Task: estimate the r2SCAN on HSE06 geometries result for a complex of a C interstitial and interstitial H (Cᵢ–Hᵢ) in cubic diamond (carbon) (charge 0, spin 1/2, about Cs symmetry, nucleus: C with 4 C at 1.44 to 1.58 Å, 2.23 Å from the atom with the most spin, mean of 2 alike).
Answer: net spin on the atom (in its Voronoi cell) 0.044 electrons

Q: What does RPBE//rev-vdW-DF2 give for the reaction CHCC* → CH* + C2* on Al/Ni-terminated NiAl(110)?
A: The activation barrier from the adsorbed reactant is 1.34 eV.

Q: What does DFT-HSE06 give for an O vacancy holding one H in amorphous In-Zn oxide (In:Zn = 5:1) (mean over sites) (remark: a learned potential made the glass; not checked against measurements; in r2SCAN it would probably ionise first at some sites)?
A: The lowest single-hop barrier (charge +1, from H on metal to a hydroxyl) is 1.16 eV.

Task: estimate the RPBE ΔSCF on r2SCAN+rVV10 geometries result for a C atom (in C3H5O2; bonded to 2 O and C) of reacted EtCOOH (split into C3H5O2 (on Ta) and H (on Ta)) on uncovered, distorted (100) face of TaN in its cubic phase (coverage 0.65 per nm²) (remark: not checked against measurements; the thin slab distorts; the surface is metastable, as it has a lower form; the slab is probably too thin, so it may be 0.4 eV off; other products may be lower).
Answer: core-level C 1s binding-energy shift (relative to C bonded to 2 O and C in gaseous EtCOOH, after adding the adsorbate-free surface's work function) -4.11 eV

Task: estimate the PBE0-D3(BJ)/SMD//B3LYP-D4 with 12 explicit outer waters result for the solution-phase equilibrium C₆H₄N₃⁻ + [Sn(H₂O)₅]²⁺ ⇌ [Sn(C₆H₅N₃)(OH)(H₂O)₂]⁺ + 2 H₂O (solvent: water) (ligand, in any protonation state: benzotriazole) (remark: the same calculation in ωB97M-V/SMD missed its lab check; the method's mean absolute error on like measurements is 2.2 log units).
Answer: log10 of the binding constant at 25 °C 2.2

Task: estimate the PBEsol on HSE06 geometries result for a complex of a Si-for-Ga substitution and a missing Ga atom (SiGa–VGa) in wurtzite gallium mononitride (charge +1, spin 3/2, about C1 symmetry, nucleus: Ga with 4 N at 1.92 to 1.98 Å, 4.75 Å from the atom with the most spin) (remark: a state with opposed spins is lower; the ground state is unsure).
Answer: quadrupole coupling eQVzz/h of ⁶⁹Ga -15.6 MHz and net spin on the atom (in its Voronoi cell) -0.003 electrons

Q: What does rev-vdW-DF2 give for the reaction SiBr* + H* → HBr* + Si* on Si-terminated NbSi2(10-12) (remark: this method missed its lab check; the saddle has no imaginary mode on a rigid slab)?
A: The activation barrier from the separately adsorbed reactants is 1.86 eV.

Q: What does transition-state theory on ωB97M-V//r2SCAN+rVV10 give for the reaction O-H* + Ru(dmbd)(CO)3 → O-Ru(CO)3(dmbd·H)* (Ru(dmbd)(CO)3 = tricarbonyl(2,3-dimethylbutadiene)ruthenium) at a full inhibitor layer of (dimethylamino)trimethylsilane (bound by SiMe3(NMe2) + H* → SiC3H9* + C2H7N; 2.8 per nm²) on amorphous SiO2 with 4.1 OH per nm² (1.45 nm² cell, gas at 10 Pa) (remark: not checked against measurements; a higher saddle may lie on the way; one patch of a glass that a learned potential made; the slab has a lower form; with estimated vibrations)?
A: The log10 of the net rate per site in s⁻¹, ignoring competing reactions (150 °C) is -39.6, the log10 of the net rate per site in s⁻¹, ignoring competing reactions (250 °C) is -32.7 and the log10 of the net rate per site in s⁻¹, ignoring competing reactions (350 °C) is -28.2.

Q: What does optB88-vdW//rev-vdW-DF2 give for BH₃* dissociation to BH₂* + H* on B/Rh(111) with 23.8 B atoms/nm² (1.01 nm² cell) (remark: the same calculation in rev-vdW-DF2 missed its lab check on clean surfaces' barriers; the layer has a lower arrangement that the search missed; the surface itself rearranges; counts from the reactant's rearranged layer; the top may be too high, as its layer is in a higher form than the reactant's)?
A: The energy of the transition state relative to the gas-phase reactant is -1.59 eV and the energy of the transition state less that on the clean surface, both relative to the gas is 0.78 eV.

Q: What does rev-vdW-DF2 give for the H-transfer step from adsorbed CH₃NC(CH₃)N to the Cu(111) surface, CH₃NC(CH₃)N* → CH₃C(N)NCH₂* + H* (remark: this method missed its lab check)?
A: The activation barrier from the adsorbed reactant is 1.24 eV.

Q: What does ωB97X-D3(BJ) give for gaseous TaF5(NCMe)⁺ (doublet, rearranged, cation of: (acetonitrile)pentafluorotantalum)?
A: The Hirshfeld charge on the Ta atom is 1.18 e, the least positive Hirshfeld charge on one F atom is -0.13 e, the most positive Hirshfeld charge on one F atom is 0.00 e, the Hirshfeld spin population on the Ta atom is 0.01, the lowest Hirshfeld spin population on one F atom is 0.00 and the highest Hirshfeld spin population on one F atom is 0.09.

Q: What does ωB97M-V/SMD//B3LYP-D4 give for the aqueous Sc(OH)₂(H₂O)-OSc(OH)₂(H₂O) + F⁻ reaction (Sc–O cleavage, Sc₂O₃ cluster model) (3 further explicit waters, etchant at 1 mol/L, a path on which the metal first binds the new group) (remark: this method missed its lab check; the metal has fewer neighbors than in many solids, so may react far more easily than its film; the metal may hold too few waters; ωB97M-V's barriers on metals are below measured ones; forms with a further bridge, which can be much lower, were left out)?
A: The Gibbs energy barrier at 25 °C (largest rise from the reactants or any minimum reached first) is 47.6 kJ/mol and the log10 of the Eyring rate per bond in s⁻¹ (25 °C, 1 mol/L of etchant) is 4.4.